Crystal, Space group, Theory, Remark, Result
NbSmNaRbO5, "P4/nmm, No. 129", r2SCAN meta-GGA, -, OH adsorption free energy 1.06 eV; η_OER 1.26 V; free energy change from *OH to *O 2.49 eV; absolute deviation of ΔG_O − ΔG_OH from 1.6 eV 0.89 eV
black dioptase (CuSiO3), -, r2SCAN+U, -, largest local moment 0.71 Bohr magnetons; saturation magnetisation μ_0M_s 0.00 T; energy of the lowest non-ferromagnetic order relative to the ferromagnetic state -14 meV per magnetic atom
Sr2NdBiO6, P21/c, r2SCAN+rVV10, -, ΔH_f -2.65 eV/atom
ZnCu2SiSe3S, "Cm, No. 8", r2SCAN+rVV10, -, average volume per atom 20.0 Å3/atom
SrPb3S4, P4/mmm, r2SCAN meta-GGA, -, r2SCAN high-frequency relative permittivity 10.91
Y5Si3 (10-12), "P63/mcm, No. 193", r2SCAN meta-GGA, -, γ_surf 1.18 J m-2
Ni7CaGe12O32, "Cm, No. 8", r2SCAN+U, the magnetic order is undecided, largest local moment 1.70 Bohr magnetons; saturation magnetisation μ_0M_s 0.04 T; energy of the lowest non-ferromagnetic order relative to the ferromagnetic state -1 meV per magnetic atom
ZrWO5, C2/c, "G₀W₀@r2SCAN, before the exciton", -, calculated fundamental gap from G0W0 without electron–hole interaction 5.07 eV
V4Sr4O11, "R-3m, No. 166", r2SCAN meta-GGA, the magnetic order is undecided, largest local moment 1.58 Bohr magnetons; saturation magnetisation μ_0M_s 0.00 T
Pd3Mg2Y3 (10-12), "P63/mcm, No. 193", r2SCAN meta-GGA, -, work function φ 3.30 eV
NaCHN4·H2O, "Pmma, No. 51", r2SCAN+rVV10, -, ΔH_f -0.42 eV/atom
Ga2Ca2O5, "Pbca, No. 61", r2SCAN meta-GGA, -, mass per unit volume 4.37 g/cc; energy above the convex hull of competing phases 5 meV atom⁻¹; energy of cohesion 5.31 eV/atom